Relaxed structures from a DFT study of interstitial H at the perfect screw dislocation in BN (F-43m)

They can include metastable forms and reference structures, such as a clean host or a free molecule. Learned potentials proposed many of the starting structures, and made any amorphous part.

The defect in the dipole's cell (B288HN288, charge +1), relaxed in r2SCAN:
577
Lattice="13.5706 -12.5353 1.2763 13.1723 12.5353 -1.2763 0 0 10.2107" pbc="T T T"
N 7.883 5.994 -0.601
B 9.373 6.499 -0.474
N 10.876 3.889 -0.352
N 16.781 6.032 -0.359
B 18.261 6.558 -0.435
N 9.372 8.053 -0.45
N 15.313 3.935 -0.274
B 12.349 4.423 -0.31
B 16.779 4.476 -0.329
N 12.343 5.987 -0.334
B 13.816 6.524 -0.31
N 13.81 8.088 -0.284
B 10.85 8.58 -0.336
B 15.281 8.625 -0.278
N 13.871 1.827 -0.156
B 15.321 2.372 -0.191
N 10.842 10.14 -0.25
N 15.262 10.191 -0.199
B 12.302 10.682 -0.168
N 12.474 -0.288 0.03
N 16.862 -0.231 0.026
B 9.505 0.194 0.009
B 25.091 0.23 0.011
B 2.741 0.286 0.024
B 13.911 0.258 -0.017
B 16.917 -1.806 0.197
N 8.152 -0.386 0.244
B 7.048 0.387 0.244
N 2.707 1.853 0.168
N 11.048 -2.4 0.251
B 4.159 2.398 0.252
N 4.16 3.954 0.341
B 19.944 -3.905 0.519
N 19.94 -2.335 0.471
B 8.084 -1.86 0.479
N 7.129 1.864 0.508
B 22.016 2.342 0.483
N 22.01 3.895 0.506
B 5.638 4.475 0.46
B 7.13 6.532 0.608
B 6.575 -3.899 0.763
N 6.572 -2.337 0.812
B 21.448 -1.86 0.807
N 20.494 1.87 0.764
B 8.648 2.33 0.794
N 8.639 3.894 0.765
B 19.002 4.484 0.816
N 10.119 5.973 0.846
N 19.01 6.03 0.792
N 5.086 -4.419 0.862
N 17.525 3.958 0.934
B 10.127 4.411 0.866
B 11.599 6.502 0.921
B 16.034 6.549 0.941
N 11.594 8.064 0.95
N 21.513 -0.378 1.028
B 20.406 0.396 1.039
B 17.517 2.407 1.025
N 13.098 3.909 0.998
B 14.565 4.449 0.992
N 14.561 6.012 0.965
N 16.029 8.111 0.964
B 13.065 8.601 1.004
B 3.55 -1.805 1.083
N 11.658 1.8 1.079
N 16.072 1.856 1.108
B 13.114 2.342 1.079
N 13.05 10.166 1.084
B 14.509 10.708 1.12
N 25.841 -0.286 1.247
N 10.29 -0.319 1.342
N 14.667 -0.259 1.3
N 3.496 -0.233 1.253
N 19.06 -0.201 1.301
B 11.715 0.226 1.265
B 22.873 0.204 1.267
B 0.544 0.259 1.293
B 4.922 0.323 1.333
B 16.101 0.289 1.253
B 14.705 -1.828 1.433
N 11.859 -10.734 1.47
B 13.321 -10.191 1.471
B 13.266 -3.935 1.549
N 13.252 -2.371 1.469
B 10.298 -1.879 1.524
N 4.906 1.879 1.525
N 13.302 -8.627 1.552
B 14.772 -8.088 1.559
N 14.765 -6.525 1.587
B 11.802 -6.032 1.63
B 16.238 -5.99 1.612
N 11.797 -4.474 1.603
N 16.232 -4.425 1.59
B 17.706 -3.898 1.633
N 17.687 -2.324 1.554
B 19.149 -1.793 1.585
N 22.795 1.783 1.595
B 10.329 -8.119 1.683
N 10.321 -6.563 1.704
N 8.837 -2.42 1.7
B 6.366 2.409 1.709
N 19.212 -6.508 1.76
B 8.83 -3.95 1.771
N 6.388 3.946 1.784
B 7.328 -5.997 1.946
N 20.7 -4.443 1.878
B 21.253 4.447 1.872
N 7.33 -4.445 1.954
N 19.755 3.951 2.041
B 7.884 4.437 1.954
N 7.883 5.995 1.951
B 22.196 -3.951 2.061
N 22.201 -2.409 2.135
B 19.726 2.422 2.114
B 9.374 6.499 2.077
B 18.261 6.56 2.118
N 9.373 8.053 2.101
B 4.335 -3.894 2.199
B 5.787 -1.794 2.248
N 9.426 1.779 2.228
N 10.876 3.889 2.2
B 12.349 4.423 2.242
B 16.778 4.477 2.223
N 12.343 5.987 2.218
N 16.78 6.033 2.194
B 13.816 6.524 2.243
B 10.851 8.58 2.215
N 4.316 -2.325 2.279
B 23.666 -1.875 2.307
N 18.269 1.886 2.301
B 10.893 2.317 2.28
N 15.312 3.936 2.278
N 13.81 8.088 2.268
B 15.281 8.625 2.274
N 10.844 10.141 2.303
N 13.87 1.827 2.397
B 15.32 2.373 2.36
N 15.262 10.191 2.353
B 12.304 10.682 2.383
N 1.297 -0.259 2.529
N 23.649 -0.312 2.49
N 5.696 -0.206 2.533
B 13.91 0.258 2.536
B 18.278 0.333 2.491
N 12.474 -0.288 2.584
N 16.862 -0.23 2.576
B 9.505 0.194 2.562
B 25.087 0.232 2.563
B 2.741 0.286 2.576
N 14.073 -10.709 2.706
B 15.53 -10.166 2.742
B 12.501 -1.855 2.722
B 16.916 -1.804 2.747
N 2.707 1.853 2.72
B 11.097 -10.212 2.82
N 15.517 -8.602 2.825
N 14.014 -4.449 2.837
B 15.481 -3.912 2.832
N 11.048 -2.399 2.804
N 15.463 -2.344 2.754
N 8.152 -0.386 2.796
B 7.048 0.387 2.797
B 4.159 2.398 2.804
N 11.077 -8.646 2.901
B 12.555 -8.11 2.86
B 16.986 -8.065 2.881
N 12.546 -6.549 2.885
N 16.984 -6.505 2.911
B 14.02 -6.012 2.862
B 11.052 -3.954 2.89
N 4.16 3.954 2.894
B 9.575 -6.031 3.027
B 18.463 -5.982 2.988
N 9.576 -4.485 3.004
N 18.46 -4.418 2.969
N 19.943 -2.333 3.024
B 8.084 -1.859 3.032
B 22.021 2.342 3.025
B 5.638 4.474 3.012
B 19.944 -3.903 3.07
N 7.129 1.864 3.06
N 22.011 3.897 3.058
N 8.082 -6.539 3.152
B 7.13 6.53 3.16
B 6.575 -3.898 3.316
N 20.496 1.873 3.306
B 8.648 2.33 3.346
N 8.639 3.894 3.318
N 19.01 6.031 3.345
N 5.086 -4.418 3.415
N 6.572 -2.337 3.365
B 21.446 -1.86 3.36
B 10.127 4.411 3.419
B 19.002 4.486 3.365
N 10.119 5.973 3.398
N 17.525 3.959 3.486
B 14.565 4.45 3.545
N 14.561 6.012 3.518
B 11.599 6.502 3.474
B 16.035 6.549 3.494
N 11.594 8.064 3.502
N 16.029 8.111 3.517
B 3.55 -1.805 3.635
N 21.511 -0.375 3.634
B 20.405 0.404 3.579
N 11.659 1.8 3.632
B 13.114 2.343 3.632
B 17.518 2.409 3.571
N 13.098 3.909 3.551
B 13.066 8.601 3.556
N 13.051 10.166 3.636
N 16.073 1.857 3.66
B 14.51 10.708 3.673
N 25.844 -0.285 3.797
N 3.496 -0.233 3.805
N 19.058 -0.198 3.845
B 11.715 0.226 3.818
B 22.88 0.207 3.821
B 0.547 0.259 3.844
B 16.103 0.291 3.803
N 10.29 -0.319 3.895
N 14.669 -0.258 3.854
B 4.922 0.323 3.885
N 11.859 -10.733 4.022
B 13.322 -10.191 4.023
N 13.254 -2.371 4.023
B 14.706 -1.827 3.986
N 13.302 -8.626 4.104
B 14.772 -8.088 4.111
N 14.766 -6.525 4.139
N 16.233 -4.425 4.143
B 13.267 -3.934 4.102
N 17.689 -2.323 4.106
B 10.299 -1.878 4.077
B 19.146 -1.791 4.129
N 22.799 1.786 4.145
N 4.906 1.879 4.078
B 10.33 -8.117 4.234
B 11.802 -6.031 4.182
B 16.239 -5.99 4.165
N 11.798 -4.473 4.156
B 17.707 -3.898 4.185
N 10.321 -6.562 4.257
N 19.212 -6.508 4.313
B 8.83 -3.949 4.324
N 8.838 -2.419 4.253
B 6.366 2.409 4.262
N 6.388 3.945 4.337
N 20.702 -4.445 4.43
B 21.256 4.446 4.422
B 7.329 -5.996 4.498
N 7.33 -4.444 4.507
B 7.884 4.436 4.507
N 7.883 5.993 4.504
B 22.2 -3.96 4.611
B 19.726 2.431 4.649
N 19.755 3.953 4.59
B 9.374 6.496 4.63
N 22.209 -2.419 4.685
N 16.781 6.032 4.747
B 18.261 6.559 4.671
N 9.374 8.049 4.654
B 4.335 -3.894 4.752
N 4.316 -2.325 4.832
B 5.787 -1.794 4.801
N 9.426 1.779 4.78
B 10.893 2.317 4.833
N 10.876 3.888 4.753
N 15.313 3.935 4.831
B 12.349 4.423 4.795
B 16.779 4.477 4.775
N 12.343 5.987 4.771
B 13.816 6.524 4.795
N 13.81 8.088 4.821
B 10.852 8.577 4.768
B 15.281 8.625 4.827
B 23.676 -1.88 4.857
N 18.272 1.888 4.85
B 15.322 2.373 4.913
N 10.846 10.139 4.854
N 15.263 10.191 4.906
B 12.307 10.682 4.936
N 23.663 -0.308 5.04
B 18.274 0.342 5.028
N 13.871 1.827 4.95
N 1.298 -0.259 5.081
N 12.475 -0.288 5.137
N 5.696 -0.206 5.086
N 16.869 -0.229 5.131
B 9.505 0.194 5.115
B 25.102 0.233 5.112
B 2.742 0.286 5.128
B 13.912 0.259 5.089
N 14.074 -10.708 5.258
B 15.531 -10.165 5.295
N 15.467 -2.343 5.307
B 12.502 -1.854 5.275
B 16.921 -1.804 5.301
N 8.152 -0.386 5.349
B 7.048 0.387 5.349
N 2.707 1.853 5.272
B 11.102 -10.209 5.369
N 15.517 -8.602 5.378
B 12.556 -8.109 5.412
B 16.986 -8.065 5.434
N 12.547 -6.548 5.438
B 14.021 -6.011 5.415
N 14.015 -4.448 5.39
B 11.053 -3.954 5.443
B 15.483 -3.911 5.385
N 11.049 -2.399 5.357
B 4.16 2.398 5.357
N 4.16 3.953 5.446
N 11.079 -8.645 5.453
N 16.985 -6.505 5.464
B 18.464 -5.983 5.541
N 18.462 -4.418 5.522
B 9.576 -6.031 5.579
N 9.576 -4.485 5.557
B 19.946 -3.911 5.623
N 19.953 -2.339 5.581
B 8.084 -1.859 5.584
N 7.129 1.864 5.613
B 22.038 2.339 5.561
N 22.013 3.893 5.608
B 5.638 4.474 5.565
N 8.083 -6.54 5.705
B 7.13 6.528 5.713
N 20.508 1.859 5.827
B 6.575 -3.899 5.869
N 6.572 -2.337 5.918
B 21.459 -1.905 5.896
B 8.648 2.33 5.899
N 8.639 3.893 5.87
B 19.004 4.48 5.919
N 19.011 6.027 5.898
N 5.086 -4.419 5.968
B 20.384 0.417 6.043
N 17.527 3.956 6.039
B 10.127 4.41 5.972
N 10.119 5.972 5.952
B 11.599 6.501 6.027
B 16.035 6.549 6.046
B 17.52 2.407 6.126
N 13.099 3.909 6.104
B 14.565 4.449 6.098
N 14.561 6.012 6.071
N 11.594 8.063 6.055
N 16.029 8.111 6.07
B 13.066 8.601 6.109
B 3.551 -1.805 6.188
N 21.536 -0.388 6.203
N 11.659 1.8 6.185
N 16.076 1.856 6.213
B 13.114 2.343 6.185
N 13.051 10.166 6.19
B 14.51 10.708 6.226
N 25.848 -0.285 6.35
N 10.29 -0.319 6.448
N 14.672 -0.258 6.407
N 3.496 -0.233 6.358
N 19.092 -0.198 6.408
B 11.715 0.226 6.371
B 22.943 0.217 6.352
B 0.549 0.259 6.397
B 4.922 0.323 6.438
B 16.108 0.291 6.359
B 14.708 -1.827 6.539
N 11.864 -10.731 6.573
B 13.325 -10.19 6.575
N 13.255 -2.371 6.575
B 10.299 -1.878 6.63
N 4.906 1.879 6.631
N 13.304 -8.625 6.657
B 14.773 -8.087 6.664
N 14.766 -6.524 6.692
B 11.803 -6.031 6.735
B 16.239 -5.99 6.718
N 11.798 -4.473 6.708
N 16.235 -4.424 6.695
B 13.267 -3.934 6.655
B 17.709 -3.899 6.739
N 17.697 -2.322 6.66
B 19.161 -1.803 6.695
N 22.808 1.779 6.686
B 10.332 -8.118 6.786
N 10.322 -6.562 6.809
N 8.837 -2.42 6.805
B 6.366 2.409 6.815
N 19.212 -6.509 6.866
B 8.83 -3.95 6.876
N 6.388 3.945 6.89
N 20.702 -4.449 6.984
B 21.257 4.439 6.974
B 7.329 -5.998 7.051
N 7.33 -4.445 7.06
N 19.76 3.937 7.142
B 7.884 4.436 7.06
N 7.883 5.993 7.057
B 22.201 -3.966 7.166
N 22.206 -2.428 7.239
B 19.722 2.41 7.229
B 9.374 6.496 7.184
B 18.261 6.557 7.223
N 9.373 8.049 7.208
B 4.335 -3.895 7.305
H 21.428 -0.389 7.304
N 9.426 1.779 7.333
N 10.876 3.888 7.306
B 12.349 4.423 7.348
B 16.779 4.475 7.329
N 12.343 5.987 7.324
N 16.781 6.031 7.299
B 13.816 6.524 7.348
B 10.852 8.577 7.321
N 4.316 -2.326 7.385
B 23.679 -1.884 7.411
B 5.787 -1.794 7.354
N 18.276 1.881 7.407
B 10.893 2.317 7.386
N 15.313 3.935 7.384
N 13.81 8.088 7.374
B 15.281 8.625 7.38
N 10.845 10.138 7.408
N 13.872 1.827 7.502
B 15.322 2.373 7.467
N 15.262 10.191 7.459
B 12.305 10.682 7.49
N 1.299 -0.259 7.634
N 23.669 -0.313 7.59
N 5.696 -0.206 7.639
B 13.913 0.258 7.641
B 18.29 0.335 7.603
N 12.475 -0.288 7.689
N 16.875 -0.23 7.683
B 9.505 0.194 7.667
B 25.102 0.231 7.67
B 2.742 0.286 7.681
N 14.075 -10.708 7.811
B 15.531 -10.165 7.848
B 12.502 -1.855 7.827
N 2.707 1.853 7.825
B 11.108 -10.208 7.922
N 15.518 -8.602 7.931
N 14.015 -4.448 7.942
B 15.483 -3.911 7.938
N 11.048 -2.4 7.91
N 15.468 -2.343 7.859
B 16.923 -1.805 7.856
N 8.152 -0.386 7.902
B 7.048 0.387 7.902
B 4.159 2.398 7.91
N 11.08 -8.645 8.005
B 12.557 -8.109 7.965
B 16.986 -8.065 7.987
N 12.547 -6.548 7.99
N 16.984 -6.506 8.017
B 14.021 -6.011 7.967
B 11.052 -3.955 7.995
N 4.16 3.953 7.999
B 9.575 -6.033 8.132
B 18.463 -5.984 8.094
N 9.575 -4.486 8.11
N 18.46 -4.42 8.075
N 19.947 -2.342 8.138
B 8.084 -1.86 8.137
B 22.024 2.337 8.136
B 5.638 4.474 8.118
B 19.945 -3.913 8.178
N 7.129 1.864 8.166
N 22.012 3.889 8.163
N 8.083 -6.545 8.257
B 7.13 6.529 8.267
B 6.575 -3.899 8.421
N 20.502 1.851 8.416
N 8.639 3.894 8.423
N 19.011 6.026 8.449
N 5.086 -4.42 8.521
N 6.572 -2.337 8.471
B 21.457 -1.907 8.487
B 8.648 2.33 8.452
B 10.126 4.411 8.525
B 19.003 4.479 8.473
N 10.119 5.973 8.505
N 17.527 3.955 8.591
N 14.561 6.012 8.624
B 11.598 6.502 8.58
B 16.035 6.549 8.599
N 11.593 8.064 8.608
N 16.029 8.11 8.622
B 3.55 -1.806 8.741
N 21.518 -0.394 8.669
N 11.659 1.8 8.737
B 13.114 2.342 8.737
B 17.519 2.405 8.684
N 13.098 3.909 8.656
B 14.565 4.449 8.65
B 13.065 8.601 8.662
N 13.05 10.166 8.743
B 20.394 0.401 8.752
N 16.075 1.855 8.765
B 14.508 10.708 8.779
N 25.846 -0.286 8.904
N 3.496 -0.233 8.911
B 11.715 0.226 8.923
B 22.896 0.205 8.93
B 16.107 0.289 8.912
N 10.29 -0.319 9
N 14.67 -0.259 8.958
N 19.067 -0.205 8.978
B 0.548 0.259 8.951
B 4.922 0.323 8.991
N 11.863 -10.733 9.127
B 13.324 -10.19 9.129
N 13.254 -2.371 9.127
B 14.707 -1.828 9.091
N 13.303 -8.626 9.21
B 14.773 -8.088 9.217
N 14.766 -6.525 9.245
N 16.233 -4.426 9.248
B 13.267 -3.935 9.207
N 17.69 -2.325 9.213
B 10.298 -1.879 9.182
N 22.8 1.776 9.249
N 4.906 1.879 9.184
B 10.331 -8.12 9.34
B 11.802 -6.032 9.288
B 16.239 -5.99 9.27
N 11.798 -4.474 9.261
B 17.706 -3.9 9.292
B 19.155 -1.804 9.257
N 10.321 -6.564 9.362
N 19.212 -6.509 9.418
B 8.829 -3.951 9.429
N 8.837 -2.42 9.358
B 6.366 2.409 9.367
N 6.388 3.945 9.443
N 20.701 -4.447 9.537
B 21.254 4.443 9.53
B 7.329 -6 9.603
N 7.33 -4.446 9.612
B 7.884 4.437 9.613
B 22.199 -3.961 9.722
N 19.756 3.946 9.698
N 22.203 -2.421 9.794
B 19.721 2.421 9.787
B 4.335 -3.895 9.857
N 4.316 -2.326 9.938
B 5.787 -1.794 9.906
N 9.426 1.779 9.886
B 10.893 2.317 9.938
B 23.672 -1.879 9.965
N 18.27 1.883 9.962
N 23.656 -0.316 10.144
N 1.297 -0.259 10.188
N 5.696 -0.206 10.191
B 18.276 0.328 10.166
N 14.074 -10.709 10.365
B 15.53 -10.166 10.401
N 15.463 -2.345 10.412
B 12.501 -1.855 10.38
B 11.101 -10.212 10.478
N 15.517 -8.602 10.483
B 12.555 -8.111 10.518
B 16.986 -8.065 10.539
N 12.546 -6.549 10.543
B 14.02 -6.012 10.52
N 14.013 -4.449 10.495
B 11.052 -3.955 10.548
B 15.481 -3.912 10.49
N 11.077 -8.647 10.559
N 16.984 -6.505 10.57
B 18.463 -5.983 10.647
N 18.459 -4.419 10.628
B 9.575 -6.033 10.685
N 9.575 -4.486 10.662
N 8.082 -6.542 10.81
